When AlGaBiYO₆ [P2₁] is calculated with r²SCAN, the net magnetic moment μ is 0.00 μB per atom.
When W7Te6S8 [P-6] is calculated with r²SCAN with independent particles and HSE06's gap, the polarization anisotropy of the absorption onset is 0.94 eV, the IPA optical dielectric constant is 12.76, the photovoltaic efficiency limit for an absorber thickness of 500 nm is 32.9 % and the abs. coeff. (589 nm) is 5.93 per μm.
We ran HSE on chalcopyrite BeCN₂ [I4̄2d] and found that its net magnetic moment μ is 0.00 μB per atom.
We ran HSE on InSiAsO6 [P42nm] and found that its average volume per atom is 9.7 Å³/atom.